crystal  case  method  remark  Zn 2p3/2 core ionization energy (relative to the vacuum level of the surface with no adsorbate, calibrated using one experimental peak) [eV]
hydroxylated wurtzite ZnO(0001), with 5.6 bridging OH per nm²  surface Zn atom (bonded to 3 O, and to N of the adsorbate; 1.0 Å below the adsorbate-free surface's top heavy atom) beside the adsorbed product of the step O-H* + Ta(NMe2)5 → O-Ta(NMe2)4* + HNMe2, coverage 0.92 per nm²  r²SCAN ΔSCF on r²SCAN+rVV10 geometries  its lab check passed, but had no case like this; the slab has an unscreened polarization field; the slab's own field lowers the top's lines by roughly 0.2 eV against the substrate's; its calibration, in a metal, may not carry over; the product may have lower forms  1024.08